Formula & Space group & Functional & Mixing energy relative to Rb$_4$GeS$_4$ and Rb$_4$SnS$_4$ in the P-43m structure [meV per atom] \\
\hline
Rb$_8$SnGeS$_8$ & F-43m & GGA-PBEsol & 2.476 \\